DFT results

formula  space group  method  largest lasting moment of a d shell in the paramagnet [μB]  largest instantaneous moment of a d shell [μB]  mass enhancement of the quasiparticles
InV2  No. 139  PBEsol+DMFT  0.303  1.942  1.389
Au3PtRu2V2  No. 69  PBEsol+DMFT  0.975  2.105  1.800